Computed values

- free pair of neutral beryllium and oxygen atoms, pair energy minus the sum of the isolated-atom energies, lowest state found: scalar-relativistic CCSD(T) (remark: not checked against measurements; less sure, as one determinant describes the pair poorly) interaction energy at a separation of 0.07 Å 4337.3 eV, interaction energy at a separation of 0.1 Å 2628.5 eV, interaction energy at a separation of 0.125 Å 1872.4 eV
- F-43m GaAs with [Se_As] = 1.4×10²¹ cm⁻³ (6.25% of As sites), regularly spaced neutral dopants, constrained to the pristine r2SCAN cell: r2SCAN (remark: the same calculation in HSE06 missed its lab check) [m_opt(SOC) − m_opt(no SOC)]/m_opt(no SOC) for the rigid-band pristine host with the same number of electrons 0.0 %